First-principles data

## bare Mo(110), C atom (bonded to 3 H and C; one of 2 alike) of intact adsorbed AlMe2(OiPr), coverage 0.89 per nm²
r²SCAN on r²SCAN+rVV10 geometries results
remark: at best metastable, as a reacted form is lower
Bader charge on C in the ground state: 0.05 e
Bader atomic charge q(C) in the core-hole final state, hole charge counted: -1.11 e
core-hole-induced increase in the adsorbate's Bader electron count (overestimates CT): 0.44
initial-state C 1s CLS range over like atoms (max − min): 0.15 eV

## HfO2 in the tetragonal P42/nmc phase, epitaxially strained to the (001) plane of the polar phase at +1% biaxial strain, in its own lowest-energy orientation
r²SCAN+rVV10 results
remark: not checked against measurements
shortest cell edge in the pseudocubic setting: 5.025 Å
intermediate pseudocubic lattice parameter: 5.069 Å
longest pseudocubic axis: 5.283 Å

## the gas-phase dissociative ionization e⁻ + RhCp(CO)(SMe2) → RhCp(CO)⁺ + Me2S + 2 e⁻
B2GP-PLYP-D3(BJ)//ωB97X-D3(BJ) results
remark: not checked against measurements
thermochemical threshold at 0 K: 8.87 eV

## TiSi2(001) (Strukturbericht C54, clean surface), surface Ti atom (bonded to H and 7 Si, and to C and Al of the adsorbate; 0.1 Å above the adsorbate-free surface's top heavy atom) beside intact adsorbed AlMe2(OiPr), at a coverage of 0.64/nm²
r²SCAN+rVV10 results
remark: the thin slab distorts; the surface is metastable, as it has a lower form; a bond of the surface opens
bond length d(Ti-H): 2.09 Å
minimum Ti–Si bond length: 2.58 Å
maximum Ti–Si bond length: 2.77 Å
distance from surface Ti to the bonded C atom of the adsorbate: 2.40 Å
distance from surface Ti to the bonded Al atom of the adsorbate: 2.92 Å